Computed values

N2PbSi (I-42d)
functional: DFT-PBEsol
formation energy: -0.42 eV/atom

Al3In2P5 (I-4m2)
functional: DFT-r2SCAN
formation energy: -0.58 eV/atom

BaAlGeF (P4/nmm)
functional: SG4
formation energy: -1.71 eV/atom

AlB2-type B2Mn
functional: optPBE-vdW
formation energy: -0.29 eV/atom
measured: formation enthalpy = -94.1 kJ/mol (hexagonal, 298.15 K)